Calculated properties

Q: What does transition-state theory on ωB97M-V//PBE0-D3(BJ) give for the gas-phase reaction W(OEt)6 → W(OH)(OEt)5 + C2H4 (remark: not checked against measurements)?
A: The decadic logarithm of k∞ in s⁻¹ at a temperature of 200 °C is -14.6, the decadic logarithm of k∞ in s⁻¹ at a temperature of 300 °C is -9.6 and the decadic logarithm of k∞ in s⁻¹ at a temperature of 400 °C is -6.1.

Task: estimate the ωB97M-V/SMD//B3LYP-D4 result for the reaction CH₃C(O)OOH + SiH(SiH₃)₂(SiH₂OH) → CH₃COOH + SiH(SiH₃)₂(OSiH₂OH) in aqueous solution (solutes in molecular (undissociated) form, 1 M in pure water, implicit solvation only) (remark: checked against only a few measurements).
Answer: Gibbs free energy of reaction at 25 °C -514.6 kJ/mol and electronic reaction energy -522.7 kJ/mol

Q: What does harmonic transition-state theory on RPBE//rev-vdW-DF2 give for the reaction Rh(acac)(CO)2* + H* → Rh(CO)2* + Hacac* on Rh(111) precovered with 5.1 H per nm² (1.57 nm² cell, Hacac: acetylacetone (enol), acac: acetylacetonate) (remark: the barrier may be too low, as DFT didn't follow the whole path; DFT didn't follow the whole path; may be too fast, as any rise to the separated fragments isn't counted)?
A: The log10 of the forward rate coefficient in s⁻¹ per surface site at 200 °C, for unit coverages of the reactants is -2.2, the log10 of the forward rate coefficient in s⁻¹ per surface site at 300 °C, for unit coverages of the reactants is 0.4 and the log10 of the forward rate coefficient in s⁻¹ per surface site at 400 °C, for unit coverages of the reactants is 2.3.

Q: What does r²SCAN+rVV10 give for the reaction BH3(g) + H* → BH2* + H2(g) (exchange with a surface group; the two bonds swap partners) at a surface Ge atom on H-passivated Ge(110) (surface supercell of 1.36 nm²)?
A: The B-Ge bond length of the newly formed bond in the product is 2.12 Å.

Task: estimate the transition-state theory on rev-vdW-DF2//r²SCAN+rVV10 result for the reaction [C6H6N]* + Ru(tmm)(CO)3 → [C6H6N]Ru(tmm)(CO)2* + CO (Ru(tmm)(CO)3 = tricarbonyl(trimethylenemethane)ruthenium) at a full inhibitor layer of aniline (bound by aniline + OH* → C6H6N* + H2O; 3.9 per nm²) on amorphous Ta₂O₅ with 4.7×10¹⁴ OH/cm² (in-plane cell area 1.27 nm², pressure of the gas 10 Pa) (remark: not checked against measurements; one patch of a glass that a learned potential made; the slab has a lower form; with estimated vibrations).
Answer: base-10 logarithm of the per-site net rate in s⁻¹ at 150 °C, assuming no competing reactions -27.0, base-10 logarithm of the per-site net rate in s⁻¹ at 250 °C, assuming no competing reactions -22.0 and base-10 logarithm of the per-site net rate in s⁻¹ at 350 °C, assuming no competing reactions -18.6

Q: What does DFT-HSE06 give for a native Hf interstitial (Hfᵢ) in monoclinic HfO₂ (charge +1, spin 1/2, about C1 symmetry, nucleus: O with 4 Hf at 2.11 to 2.25 Å, 3.35 Å from the atom with the most spin)?
A: The ¹⁷O isotropic hyperfine coupling constant is -14.8 MHz, the axial component of the ¹⁷O hyperfine tensor, (A∥ − A_iso)/2 is -3.28 MHz, the ¹⁷O quadrupolar coupling constant CQ is -0.96 MHz, the η_EFG is 0.10, the N↑ − N↓ in the atom's Voronoi cell is 0.050 electrons and the net s-electron spin within the atom's projector augmented-wave sphere is 0.002 electrons.

Task: estimate the LAK on r²SCAN geometries result for a Ga atom (bonded to 4 O; 3.94 Å from the defect) at an O vacancy holding two H (charge 0; as two H on metals; the missing O was bonded to 1 Ga and 2 Zn; nearest metals Ga at 1.8 Å, Zn at 2.0 Å, Zn at 2.8 Å, In at 2.9 Å and Ga at 3.7 Å) in amorphous InGaZnO4 of low density (4.75 g/cm³) (remark: such values missed their lab check; a learned potential made the glass).
Answer: ⁷¹Ga NMR quadrupolar coupling parameter C_Q 29.7 MHz

Q: What does ωB97M(2)//PBE0-D3(BJ) give for the gas-phase reaction GeH3(SiH3) → GeH3 + SiH3?
A: The enthalpy of bond dissociation at 298 K is 308.2 kJ/mol.

Q: What does ωB97M-V//r²SCAN+rVV10 give for benzenethiol adsorbed on amorphous SiO₂ with 4.1×10¹⁴ OH/cm² (supercell area of 1.45 nm²) (remark: not checked against measurements; one patch of a glass that a learned potential made; the slab has a lower form)?
A: The ΔE_ads for the molecularly adsorbed state (negative = stable) is -0.98 eV.

Task: estimate the r²SCAN+rVV10 result for Y-doped polar orthorhombic Hf₀.₅Zr₀.₅O₂ (Pca2₁) with Y on 12.5% of cation sites and charge-compensating vacancies on 3.12% of O sites ((001) thin film under 0% biaxial strain, one quasirandom Hf₁₄Zr₁₄Y₄O₆₂ supercell) (remark: not checked against measurements).
Answer: computed energy band gap (counting any defect levels) 4.19 eV

Task: estimate the DFT-HSE06 result for the complex formed by a H interstitial defect and a H interstitial defect (Hᵢ–Hᵢ) in corundum (Al₂O₃) (charge -1, spin 1/2, about C1 symmetry, nucleus: O with 4 Al at 1.86 to 2.11 Å and 1 H at 2.02 Å, 2.02 Å from the atom with the most spin) (remark: this charge is never the stable one).
Answer: ¹⁷O principal hyperfine coupling constant (smallest in magnitude) -28.8 MHz, ¹⁷O HFC principal value Aii (second largest in magnitude) -28.9 MHz, largest-magnitude principal value of the ¹⁷O hyperfine tensor -61.4 MHz and core correction A1c to the ¹⁷O Fermi-contact hyperfine coupling 8.21 MHz

Task: estimate the DD-RSH-CAM result for a C interstitial defect (Cᵢ) in zinc-blende AlSb.
Answer: nearest-neighbour distance dNN of C (neighbour: Al), charge +1 1.95 Å, nearest-neighbour distance dNN of C (neighbour: Al), charge 0 1.93 Å, nearest-neighbour distance dNN of C (neighbour: Al), charge -1 1.95 Å and nearest-neighbour distance dNN of C (neighbour: Al), charge -2 1.91 Å

Q: What does DFT-HSE06 give for Au on Si's site next to B on Si's site in diamond cubic Si (Fd-3m) (charge 0, spin 1, about C1 symmetry, nucleus: Si with 4 Si at 2.35 to 2.36 Å, 6.81 Å from the atom with the most spin) (remark: the ground state is unsure; the isotropic part lacks core polarization)?
A: The weakest principal silicon-29 hyperfine coupling is -7.55 MHz, the ²⁹Si A-tensor principal component of second-largest magnitude is -7.85 MHz and the ²⁹Si HF tensor principal value Aii (largest in magnitude) is -13.9 MHz.

Q: What does optB88-vdW//rev-vdW-DF2 give for adsorbed SiHOC(CH₃)(CHC(CH₃)(O)) on Ni(111) (remark: the same calculation in rev-vdW-DF2 missed its lab check)?
A: The formation energy ΔEf with respect to gaseous CH₄, H₂O, SiH₄ and H₂ is 2.63 eV.

Q: What does transition-state theory on r²SCAN+rVV10 give for a single Ru adatom on Cu(100) with Pd in a quarter of its top layer (remark: not checked against measurements; the added element's arrangement is assumed; the prefactor is assumed, and may be tenfold off)?
A: The Γex per path for adatom exchange with a surface atom at 25 °C is 0.16 s⁻¹, the Γex per path for adatom exchange with a surface atom at 100 °C is 82 s⁻¹, the Γex per path for adatom exchange with a surface atom at 250 °C is 99000 s⁻¹ and the Γex per path for adatom exchange with a surface atom at 400 °C is 5e+06 s⁻¹.

Q: What does DFT-r2SCAN give for a substitutional C impurity at the O site (C_O) in bixbyite In₂O₃ (+4 charge state, C relaxes to an interstitial-like position next to the vacated site) (remark: rough, as an atom is too loosely held to be harmonic)?
A: The longitudinal spring constant between carbon and its nearest oxygen atom among the neighbors of its relaxed and initial positions is 39.2 eV/Å², the C–O bond-stretching force constant k (2nd closest O among the neighbours of C and of its original site) is 34.6 eV/Å², the longitudinal spring constant between carbon and its nearest indium atom among the neighbors of its relaxed and initial positions is 7.0 eV/Å², the C–In bond-stretching force constant k (2nd closest In among the neighbours of C and of its original site) is 4.7 eV/Å², the C–In stretching force constant for the 3rd nearest In among the neighbors of C and of its initial site is 3.2 eV/Å² and the k_stretch(C–In) for the 4th closest In to C among those adjacent to it or to its initial site is -0.1 eV/Å².

Task: estimate the ωB97M-V//r²SCAN+rVV10 result for the reaction Mo(PhEt)2 → Mo(PhEt)* + PhEt (Mo(PhEt)2 = bis(ethylbenzene)molybdenum) at a full inhibitor layer of butanal (bound by butanal → C4H8O*; 0.9 per nm²) on amorphous Si3N4 with 4.3 NH2 and 4.3 NH per nm² (1.16 nm² cell) (remark: not checked against measurements; its edge-sharing tetrahedra may be unusually reactive; one patch of a glass that a learned potential made; the separated products may be too high; the slab has a lower form).
Answer: reaction energy from the separated reactants to the separated products 1.39 eV

Task: estimate the RPBE result for P occupying an interfacial Si site in the coincidence-matched Si-terminated CoSi₂(111)/N-terminated WC-type TaN(0001) heterostructure (area per solute 0.86 nm², supercell with 7:12 surface cells, rotation angle 10.9°, in-plane strains in TaN of -2.2% and -2.2%) (remark: the same calculation in r2SCAN missed its lab check; an idealized interface, with no sites tried inside the TaN; a lower structure may exist; the clean interface may be only metastable; the conductor would break within itself first; the fracture surfaces are metastable).
Answer: Δ(2γ_int) per solute atom in the Rice-Wang model, solute on the CoSi₂ fracture surface (negative = embrittling) -0.61 eV

Q: What does PBE0-D3(BJ) give for gaseous BiH2I?
A: The dipole moment is 2.82 D, the E_HOMO is -7.18 eV, the computed HOMO–LUMO gap is 4.98 eV, the ZPE is 33.8 kJ/mol, the standard entropy S° at 298 K is 307 J/(mol K) and the ω of the strongest IR band (harmonic) is 1826 cm-1.

Task: estimate the RPBE//rev-vdW-DF2 result for adsorbed Al(CH₃)Br on the Al-terminated γ-TiAl(110) surface (remark: the same calculation in rev-vdW-DF2 missed its lab check).
Answer: formation energy referenced to solid Al and gas-phase HBr, CH₄ and H₂ -1.23 eV

Task: estimate the RPBE on r²SCAN geometries result for Ni diffusing by the vacancy mechanism in TiAl₃ (I4/mmm) (substitutional on the Al site, paired with V_Al) (remark: the same calculation in r2SCAN missed its lab check).
Answer: activation energy of diffusion at a fixed vacancy concentration 1.00 eV

Q: What does r²SCAN+rVV10 give for single Fe atom on unsupported 1H-phase WSe₂ monolayer with a W vacancy and three of the Se atoms bonded to it also missing, cut from the upper face (transition-state structure for through-plane migration across the sheet) (remark: the top is a crossing of two electronic states)?
A: The deformation energy of the sheet is 0.87 eV.

Task: estimate the LAK + Boltzmann transport with a constant mean free path result for TiP (P6₃/mmc) (r2SCAN-optimized geometry) (remark: the same calculation in r2SCAN missed its lab check; the mean Hall coefficient's sign depends on the scattering that is assumed).
Answer: ordinary low-field Hall coefficient RH for B ∥ a at 295 K (negative for electrons) -0.195 ×10⁻¹⁰ m³/C, ordinary part of the weak-field Hall coefficient at 295 K for H//c (RH < 0 if electron-like) -2.63 ×10⁻¹⁰ m³/C and 295 K ordinary Hall coeff. (low field, avg. over directions, − for electrons, + for holes) -1.00 ×10⁻¹⁰ m³/C

Task: estimate the PBE0-D3(BJ)/SMD//B3LYP-D4 result for the cleavage of the Ge–H bond in the Ge(SiH₃)₂F–H cluster model of SiGe by OH⁻ in aqueous solution (1 M etchant, 3 more waters treated explicitly, associative channel) (remark: this method missed its lab check).
Answer: Gibbs free energy of the reactant complex relative to the separated reactants at 25 °C 32.5 kJ/mol, relative Gibbs energy of the intermediate adduct (25 °C, separated reactants taken as zero) -2.0 kJ/mol, TS2 free energy referenced to the infinitely separated reactants (Ge–H bond rupture and 2-fold H transfer, 25 °C) 86.4 kJ/mol and G(product complex) − G(separated reactants) at 25 °C -6.4 kJ/mol

Q: What does LC-ωPBE-D3(BJ)/SMD//B3LYP-D4 give for the Si–N scission reaction between F⁻ and a water-solvated silicon nitride cluster (Si(NH₂)₂F-NHSiH₃) (no further explicit waters, etchant at 1 mol/L, associative path) (remark: this method missed its lab check; with so few waters the separated reactants lie too high, so the etchant seems too reactive; ωB97M-V's Si-N barriers are far below those from measured etch rates)?
A: The effective activation Gibbs energy at 25 °C (maximum rise above the lowest preceding minimum, reactants included) is 136.6 kJ/mol and the common logarithm of the transition-state theory (TST) rate per bond per second in 1 molar etchant at 25 °C is -11.1.

Task: estimate the ωB97X-D3(BJ) result for gaseous CFCl2⁺ (singlet, cation of: dichlorofluoromethyl radical).
Answer: ω_1 (harmonic, 6 modes in ascending order) 333 cm-1, ω_2 (harmonic, 6 modes in ascending order) 451 cm-1, ω_3 (harmonic, 6 modes in ascending order) 614 cm-1, ω_4 (harmonic, 6 modes in ascending order) 675 cm-1, ω_5 (harmonic, 6 modes in ascending order) 1187 cm-1 and ω_6 (harmonic, 6 modes in ascending order) 1414 cm-1

Task: estimate the rev-vdW-DF2 result for an ordered monolayer of the amine C12H27N (R-NH2 → RNH2*, R = dodecyl) on adsorbate-free Co(0001) surface (molecular coverage 5.44 nm⁻², 2 per periodic cell) (remark: not checked against measurements; uncertain by about 0.2 μB).
Answer: change in spin moment of the ferromagnetic slab upon adsorption -0.2 μB per molecule

Task: estimate the DD-r²SCAN result for a Mo interstitial defect (Moᵢ) in wurtzite GaN (P6₃mc) (spin state with total moment 0 μB for defect charge +4 and 1 μB for defect charge +3, metastable form of the defect at charge +3) (remark: a lower electronic state was found).
Answer: mass-weighted displacement ΔQ between charge states +4 and +3 3.81 amu^½ Å and largest atom displacement on changing charge state, +4/+3 0.26 Å

Task: estimate the rev-vdW-DF2 result for the reaction Ru(EtCp)* → Ru* + (EtCp)* on Al-terminated RuAl(100) (remark: this method missed its lab check; no saddle, and the path may rise further).
Answer: barrier along the proposed path, relative to the adsorbed reactant 1.68 eV

Task: estimate the DFT-HSE06 result for an O atom (bonded to 3 Hf at 2.14 to 2.24 Å and 1 In at 2.29 Å; 0.5 Å into the amorphous HfO2 from the interface) in a stack of amorphous HfO₂ on an amorphous In₃GaZn₂O₈ substrate (remark: one small model of the interface).
Answer: q_O (IAO, ground state) -0.80 e

Task: estimate the r²SCAN+rVV10 result for CHF₃/fluorinated m-ZrO₂(-111) (18.0 F nm⁻²) (0.75 intact molecules per nm²) (remark: not checked against measurements; the surface is metastable, as it has a lower form).
Answer: Ead (negative values indicate attraction to the surface) -0.44 eV

Task: estimate the scalar-relativistic r²SCAN result for the isolated neutral Nb–Cd diatomic system (unrestricted formalism, lowest electronic state obtained).
Answer: expectation value of the S² operator with the atoms 1.3 Å apart 8.76, expectation value of the S² operator with the atoms 1.4 Å apart 8.76, expectation value of the S² operator with the atoms 1.5 Å apart 8.76, expectation value of the S² operator with the atoms 1.6 Å apart 8.76, expectation value of the S² operator with the atoms 1.8 Å apart 8.76 and expectation value of the S² operator with the atoms 2 Å apart 8.77